DFT results

compound & method & remark & work of separation [J/m²] \\
\hline
hexagonal Ru(0001)/rhombohedral Ba3As2O8(0001) junction & r²SCAN+rVV10 & this method failed a lab check: work of separation & 0.656 \\
P4/mmm MnPd(001) on Fm-3m MgO(100) & r²SCAN+rVV10 & this method failed a lab check: work of separation & 1.27 \\